{"formula": "orthorhombic SrGaSi", "sg": "Pmmm", "xc": "r2SCAN+SOC", "mean density of states in a window of roughly ±0.2 eV centred on EF [states/eV per atom]": 0.334}